r²SCAN predicts that the ($\mathrm{Ti_{Hf}}$ + $\mathrm{N_{i}}$) complex in m-HfO$_{2}$ (μ$_{tot}$(q = -1) = 0 μB, μ$_{tot}$(q = -2) = 1 μB, q = -2 in a metastable atomic configuration) (remark: one charge is never the lowest (negative U); such values missed their lab check) has an energy released on relaxing charge state -1 from the equilibrium geometry of charge state -2 to its own of 0.97 eV and an energy released on relaxing charge state -2 from the equilibrium geometry of charge state -1 to its own of 0.89 eV.

HISS gives the point defect $\mathrm{Si_{Al}}$ in alpha-Al$_{2}$O$_{3}$ (μ$_{tot}$(q = 0) = 1 μB, μ$_{tot}$(q = -1) = 0 μB, q = 0 in a metastable atomic configuration) (remark: it has rearranged away from the named sites; one charge is never the lowest (negative U); such values missed their lab check) an energy released on relaxing charge state 0 from the equilibrium geometry of charge state -1 to its own of 2.11 eV, a Huang–Rhys S of the final charge state 0 after a vertical transition at the geometry of charge state -1 of 33, an effective harmonic phonon energy of the q = 0 potential energy curve in the 0/-1 configuration coordinate diagram of 59 meV, an energy released on relaxing charge state -1 from the equilibrium geometry of charge state 0 to its own of 2.25 eV, a Huang–Rhys S of the final charge state -1 after a vertical transition at the geometry of charge state 0 of 30 and an effective harmonic phonon energy of the q = -1 potential energy curve in the 0/-1 configuration coordinate diagram of 70 meV.

HSE gives Ge on Si's site next to interstitial H in 4H-SiC [P63mc] (on the quasi-cubic site of Si, net spin 1 μB at charge 0 and 0 μB at charge -1) (remark: one charge is never the lowest (negative U); the pair isn't bound at some charges; such values missed their lab check) an energy released on relaxing charge state 0 from the equilibrium geometry of charge state -1 to its own of 0.64 eV, a Huang–Rhys S of the final charge state 0 after a vertical transition at the geometry of charge state -1 of 9.5, an effective harmonic phonon energy of the q = 0 potential energy curve in the 0/-1 configuration coordinate diagram of 62 meV, an energy released on relaxing charge state -1 from the equilibrium geometry of charge state 0 to its own of 0.70 eV, a Huang–Rhys S of the final charge state -1 after a vertical transition at the geometry of charge state 0 of 9.7 and an effective harmonic phonon energy of the q = -1 potential energy curve in the 0/-1 configuration coordinate diagram of 69 meV.

HSE gives the ($\mathrm{V_{Al}}$ + $\mathrm{V_{N}}$) complex in wurtzite AlN (μ$_{tot}$(q = +2) = 0 μB, μ$_{tot}$(q = +1) = 1 μB) (remark: the spin is unsure; may be a broken-symmetry spin state; such values missed their lab check) an energy released on relaxing charge state +2 from the equilibrium geometry of charge state +1 to its own of 0.64 eV, a Huang–Rhys S of the final charge state +2 after a vertical transition at the geometry of charge state +1 of 9.9, an effective harmonic phonon energy of the q = +2 potential energy curve in the +2/+1 configuration coordinate diagram of 54 meV, an energy released on relaxing charge state +1 from the equilibrium geometry of charge state +2 to its own of 0.70 eV, a Huang–Rhys S of the final charge state +1 after a vertical transition at the geometry of charge state +2 of 10 and an effective harmonic phonon energy of the q = +1 potential energy curve in the +2/+1 configuration coordinate diagram of 58 meV.